Calculated properties

At the r2SCAN meta-GGA level, RbAg5Se3 [P4/nbm] shows a bulk resistivity times mean free path along the axis where the product is largest of 786 ×10⁻¹⁶ Ω m².
At the r2SCAN meta-GGA level, LuIrSn [P$\bar{6}$2m, #189] shows a second-order elastic constant C$_{11}$ of 220 GPa, a second-order elastic constant C$_{12}$ of 101 GPa, a second-order elastic constant C$_{13}$ of 117 GPa, a second-order elastic constant C$_{33}$ of 143 GPa and a second-order elastic constant C$_{44}$ of 66.9 GPa.
According to r2SCAN meta-GGA, LiSr$_2$Fe$_2$N$_3$ [C2/c, #15] has an average QTAIM atomic volume of Li of 3.5 Å^3, an average QTAIM atomic volume of Sr of 18.4 Å^3, an average QTAIM atomic volume of Fe of 16.0 Å^3 and an average QTAIM atomic volume of N of 16.7 Å^3.
According to r2SCAN+U, SrCr$_2$O$_4$ [Pnma, #62] has an electron band mass of 2.30 m0.
At the r2SCAN meta-GGA level, Nb$_2$V$_3$Ni [R$\bar{3}$m, #166] shows an electric field gradient V$_{zz}$ at Nb of -2.69 ×10²¹ V/m², a η$_Q$(Nb) of 0.00, a size of the Nb NMR quadrupolar coupling C$_Q$ of 20.8 MHz, a max. NQR freq. (Nb) of 3.47 MHz, an electric field gradient V$_{zz}$ at V of -2.96 ×10²¹ V/m² and a η$_Q$(V) of 0.49.
At the r2SCAN meta-GGA level, L12-ordered CoPd$_3$ shows a volume per atom of 14.2 Å^3/atom.
At the r2SCAN meta-GGA level, CaHf15O31 [P1] shows an average Bader charge of Ca of 1.58 e, an average Bader charge of Hf of 2.73 e and an average Bader charge of O of -1.37 e.
At the r2SCAN meta-GGA level, Nb$_7$Fe$_3$B$_8$ [P6/mmm, #191] shows a small-sphere absorption in water over the 400–700 nm range of 12 μm²/μm³ and a small-sphere absorption in water over the 700–1350 nm range of 4.1 μm²/μm³.
According to r2SCAN meta-GGA, YPdIn6 [P4/mmm] has a theoretical energy band gap of 0.00 eV.
At the r2SCAN meta-GGA level, Na2SrAg2As2 [R-3m] shows an ε″ (interband, 3 eV) of 13 and an ε″ (interband, 5 eV) of 7.1.
At the r2SCAN meta-GGA level, RbCa$_2$Nb$_3$O$_{10}$ [P4/mmm, #123] shows a formation enthalpy of -3.01 eV/atom.
At the r2SCAN meta-GGA level, Pt$_8$Ag [P$\bar{3}$1m, #162] shows a second-order elastic constant C$_{11}$ of 353 GPa, a second-order elastic constant C$_{12}$ of 202 GPa, a second-order elastic constant C$_{13}$ of 196 GPa, a second-order elastic constant C$_{33}$ of 357 GPa, a second-order elastic constant C$_{44}$ of 55.3 GPa and a second-order elastic constant C$_{15}$ of 17.9 GPa.
At the r2SCAN meta-GGA level, TiRhAu$_4$ [Cm, #8] shows a formation enthalpy of -0.24 eV/atom.
According to r2SCAN meta-GGA, BaIr$_4$In$_2$Ge$_4$ [I$\bar{4}$2m, #121] has a conduction-band effective mass parallel to the ab plane of 0.59 m0 and an effective electron mass in the c direction of 5.8 m0.
At the r2SCAN meta-GGA level, GeSiO4 [P3121] shows a bulk modulus K of 43 GPa.
According to r2SCAN with spin–orbit coupling, KLiCdO$_2$ [C2/m, #12] has a VB spin splitting of 0.00 meV, a coefficient α of the SOC-induced valence-band spin splitting of 0.00 eV Å, a conduction-band spin splitting of 0.00 meV and a spin-splitting coefficient α for conduction electrons of 0.00 eV Å.